| Crystal | Symmetry | System | Functional | Result |
|---|---|---|---|---|
| Sc2PtSi | Fm-3m | (110) surface | DFT (r2SCAN) | work function 3.45 eV |
| double perovskite Sr₂MgUO₆ | - | - | DD-r2SCANH with spin-orbit coupling | calculated band gap 4.80 eV |
| CaNbB₄ | P6/mmm, No. 191 | bromine in an interstitial position | DFT (r2SCAN) | binding energy of one added Br atom -7.97 eV; volume that one added Br atom takes up 22.4 Å³; change of the cell's net moment with one Br atom added 0.00 μB |
| Ba2Cr2Ti4O13 | C2/m | - | r2SCAN+U | volume 12.6 Å³ per atom |